{"compound": "Ta2HfAl9", "space_group": "Fmmm", "method": "PBEsol", "Debye temperature derived from elastic moduli [K]": 507.3}
{"compound": "intermetallic HfIn2Ga", "space_group": "I-4m2, tetragonal", "system": "at the lattice parameters of HfIn2Al", "method": "r2SCAN", "⟨dNN⟩ [Å]": 2.936, "mean Ga-site bond distance (CN = 12) [Å]": 3.078}
{"compound": "RbH2I", "space_group": "Pmmn", "method": "LDA", "hole effective mass (harmonic mean over directions) [m_e]": 1.802}
{"compound": "gallium aluminum nitride (GaAl2N3)", "space_group": "Immm, orthorhombic", "method": "LDA", "formation enthalpy [eV atom⁻¹]": -1.17}
{"compound": "Al2Cu2SSeTe2", "space_group": "C2, monoclinic", "system": "+1.5% uniaxial deformation along [010]", "method": "r2SCAN", "total energy per atom referenced to zero strain [meV atom⁻¹]": 0.812, "uniaxial stress σ (positive in tension) [GPa]": 0.749}
{"compound": "Ta4CuPtAl4", "space_group": "Amm2", "method": "PBEsol", "density of electronic states g(E) within roughly 0.2 eV on either side of the Fermi level [states/eV per atom]": 0.528, "polycrystalline shear modulus in the Voigt-Reuss-Hill approximation [GPa]": 72.06, "aggregate Young's modulus Y (VRH) [GPa]": 190.2, "Hill-averaged Poisson ratio": 0.320, "longitudinal sound velocity vl (polycrystalline) [km/s]": 4.833, "shear sound speed (polycrystalline) [km/s]": 2.489}
{"compound": "potassium sodium phosphide (KNa2P)", "space_group": "Pmmn, orthorhombic", "system": "ε_biax = +1.5% in the (001) plane, all other strains zero", "method": "HSE06", "calculated minimum direct band gap [eV]": 0.817, "total energy per atom referenced to zero strain [meV atom⁻¹]": 1.860, "average in-plane stress (tensile positive) [GPa]": 0.684}
{"compound": "strontium calcium hydride (Sr3CaH8)", "space_group": "I4/mmm, tetragonal", "method": "SevenNet-0 (machine-learned potential)", "min. optical phonon freq. at Γ (imag. as negative) [cm-1]": 105.2}
{"compound": "intermetallic NiAl2", "space_group": "Fm-3m, cubic", "method": "PET-OMat-S (machine-learned potential)", "cell volume per atom [Å3/atom]": 15.2}
{"compound": "CaFeBiHfO6", "space_group": "R3", "method": "RS-DDH", "remark": "not the ground state", "calculated electronic band gap [eV]": 2.86}
{"compound": "CdIn4P4Se", "space_group": "R3m, rhombohedral", "method": "M06-2X", "calculated minimum direct band gap [eV]": 3.589}
{"compound": "Mo2WB6", "space_group": "R-3m", "method": "PBEsol", "remark": "doubtful: the cell and its end members may not have kept one structure", "formation energy referenced to the P6/mmm phases of MoB2 and WB2 [meV atom⁻¹]": -13.94}